DFT results

According to DD-PBE0 on HSE06 geometries, O-site F paired with Ti-site Al (FO–AlTi) in anatase titania (charge +1, spin 1/2, about C1 symmetry, nucleus: O with 3 Ti at 1.92 to 1.99 Å, 2.73 Å from the atom with the most spin) (remark: a lower, rearranged state exists) has a ¹⁷O isotropic hyperfine coupling constant of -7.81 MHz, an electron–nuclear dipolar coupling constant T for ¹⁷O (A∥ = A_iso + 2T) of -7.06 MHz, an oxygen-17 quadrupole coupling constant (QCC) of -1.11 MHz and an integrated spin magnetization in the atom's Voronoi volume of 0.041 electrons.
According to r2SCAN on HSE06 geometries, Pd on Mg's site in MgO [Fm-3m] (charge +1, spin 1/2, about D4h symmetry, nucleus: O with 1 Pd at 2.05 Å and 5 Mg at 2.12 to 2.19 Å, 2.05 Å from the atom with the most spin, mean of 4 alike) (remark: in a test radical the isotropic part was over 25% off the all-electron value) has a ¹⁷O isotropic hyperfine coupling constant of -14.2 MHz and an electron–nuclear dipolar coupling constant T for ¹⁷O (A∥ = A_iso + 2T) of -3.58 MHz.